DFT results

loss of H⁺ from [Co(C2H7O7P2)(H2O)4]²⁺ to form [Co(C2H6O7P2)(H2O)4]⁺ in aqueous solution, ligand, in any protonation state: 1-hydroxyethane-1,1-diphosphonate; r2SCAN-D4/SMD//B3LYP-D4 with no outer waters and a literature proton hydration energy (remark: the same calculation in ωB97M-V/SMD missed its lab check; the method's mean absolute error on like measurements is 4.0 log units); ionisation constant pKa at 25 °C -9.0
breakup of surface-bound Rh(CH2CHCH2)(CO)2 into adsorbed Rh(CO)2 and CH2CHCH2 fragments on the (211) face of rhodium already carrying 7.5 CO per square nanometer, slab cell with a surface area of 1.07 nm²; RPBE//rev-vdW-DF2 (remark: the layer rearranges into a higher form than its reference, and a lower one may exist); transition-state energy referenced to the vapor-phase reactant 1.58 eV
charge-compensated Al-doped tetragonal ZrO2 (P42/nmc) with Al on 12.5% of cation sites and vacancies on 3.12% of O sites, on a (001) polar-phase template at 0% epitaxial strain, in its own energetically favored orientation, one Zr28Al4O62 quasirandom configuration; r2SCAN+rVV10 (remark: not checked against measurements; the tetragonal cell is distorted, and is tetragonal only on average); shortest cell edge in the pseudocubic setting 5.027 angstrom; middle pseudocubic lattice parameter 5.061 angstrom; longest pseudocubic axis 5.243 angstrom
orthorhombic Sb2Se3, nickel at an interstitial site; r2SCAN+rVV10 with HSE06 band edges (remark: a lower state may be missing; a further charge may be stable); lowest stable charge state q 0.00 e
4H-SiC, defect pair of a vanadium-on-silicon substitution and a gallium-on-silicon substitution, 4H polytype, charge -1, spin 1/2, on the hexagonal site of Si and the quasi-cubic site of Si, about Cs symmetry, nucleus: C with 3 Si at 1.87 Å and 1 V at 1.97 Å, 1.97 Å from the atom with the most spin, mean of 2 alike; HSE06; ¹³C isotropic hyperfine parameter a_iso -17.7 MHz; dipolar ¹³C hyperfine coupling constant T (A∥ = a_iso + 2T) 0.94 MHz; net unpaired spin inside the atomic Voronoi polyhedron -0.013 electrons; s-projected spin magnetization within the atom's PAW sphere -0.003 electrons; p-projected spin magnetization within the atom's PAW sphere -0.018 electrons
fluorinated anatase TiO2(001) with 4.7 terminal F per nm², etch step HBr(g) → Br (on 1 Ti) + H (on 1 O), with the surface's Ti-F formed (HBr splitting its H-Br bond, starting over Ti and O), 1.28 nm² slab cell; ωB97M-V//r2SCAN+rVV10 (remark: not checked against measurements; a higher saddle may lie on the way; the saddle covers only a later part of the step); reaction barrier with respect to the adsorbed reactant 0.38 eV; transition-state energy relative to the separated reactants 0.06 eV; overall barrier (largest rise from any state to a later one) 0.38 eV
Ge(100)-2×1 with the dangling bond of every dimer atom saturated by one H, etch step (*Ge)GeF3 → *GeF + GeF2(g) (GeF2 leaving; once the site has reacted with 2 HF), A_cell = 1.28 nm²; r2SCAN+rVV10 (remark: this method missed its lab check on desorption; may include the relief of strain in an etched pit); reaction energy (products separated) 1.23 eV
amorphous In-Ga-Zn oxide (In:Ga:Zn = 1:3:2), Ga atom (bonded to 4 O; 3.67 Å from the defect) at an O vacancy with one H 3.8 Å away (charge -1; as H on metal; the missing O was bonded to 3 Ga; the metals nearest to the vacant site are Ga at 1.4 Å, In at 2.1 Å, Zn at 2.4 Å, Ga at 3.3 Å and Ga at 3.4 Å); HSE06 on r2SCAN geometries (remark: such values missed their lab check; a learned potential made the glass; metals trap two of the electrons, and in HSE06 such forms are almost never as stable as charge +1); ⁷¹Ga quadrupolar coupling constant C_Q -18.3 MHz
short-circuited Mo(110)/ZrO2(001)/Mo(110) capacitor with a polar Pca2_1 film, 8 cation planes thick, bcc Mo strained to fit the film, abrupt single-domain model, polarization counted from cubic fluorite, with 1 O removed for each outermost cation at its top interface, polarized away from the top interface, planes counted from the interface that the polarization points away from; r2SCAN+rVV10 (remark: not checked against measurements); LDOS at E_F (cation plane 1) 0.26 per eV per cation; LDOS at E_F (cation plane 2) 0.017 per eV per cation; LDOS at E_F (cation plane 3) 0.0015 per eV per cation; LDOS at E_F (cation plane 4) 0.00011 per eV per cation; LDOS at E_F (cation plane 5) 5.6e-05 per eV per cation; LDOS at E_F (cation plane 6) 0.00060 per eV per cation
monoclinic ZrO2 (P21/c), defect pair of a nitrogen-on-oxygen substitution and an aluminum-on-zirconium substitution, charge +3, spin 1/2, on the O site with 3 Zr at a mean 2.09 Å, about C1 symmetry, nucleus: O with 1 Al at 1.84 Å and 3 Zr at 2.21 to 2.28 Å, 2.63 Å from the atom with the most spin; HSE06; a_iso(¹⁷O) -2.74 MHz; anisotropic part b of the ¹⁷O hyperfine interaction (A∥ = a_iso + 2b) -2.20 MHz; net unpaired spin inside the atomic Voronoi polyhedron 0.011 electrons; p-projected spin magnetization within the atom's PAW sphere 0.009 electrons
SiHCl3 adsorbed on Si-terminated CoSi2(111) precovered with 2.7 Me-amd per nm², 1.49 nm² cell, Me-amd: N,N'-dimethylacetamidinate; optB88-vdW//rev-vdW-DF2 (remark: the same calculation in rev-vdW-DF2 missed its lab check on clean surfaces; the layer has a lower arrangement that the search missed); adsorption energy ΔE_ads (exothermic negative) -0.59 eV
reaction Si3H8* → SiH3SiH2SiH2* + H* on Ru/Si-terminated CsCl-type RuSi(110) precovered with 12.3 O per nm², slab cell with a surface area of 0.97 nm²; harmonic transition-state theory on optB88-vdW//rev-vdW-DF2 (remark: the same calculation in rev-vdW-DF2 missed its lab check on clean surfaces' barriers; the surface itself rearranges; the layer rearranges into a lower form than its reference; an adsorbed state may be short-lived; it may split as it lands; the layer has a lower arrangement that the search missed; counts from the reactant's rearranged layer; the search may have missed a lower arrangement of the layer; may include a further rebuilding of the surface); log10 k_fwd (s⁻¹) at 200 °C 3.3; log10 k_fwd (s⁻¹) at 300 °C 4.7; log10 k_fwd (s⁻¹) at 400 °C 5.7